DFT results

crystal, symmetry, functional, intrinsic resistivity at 300 K [micro-ohm cm]
AuAs, Cmcm, DFT-r2SCAN, 20.6
V6C3N, R3, DFT-r2SCAN, 76.0
CaIrZn, Imma, DFT-r2SCAN, 78.0
La2PtAu, Amm2, DFT-PBEsol, 26.5
Mg3Rh3In, R-3m, DFT-r2SCAN, 10.2
Mg3Al, Pm-3m, DFT-PBEsol, 5.2
TiZr2Si2, P4/mbm, DFT-PBEsol, 44.1
WRuIr2, Ama2, DFT-r2SCAN, 11.9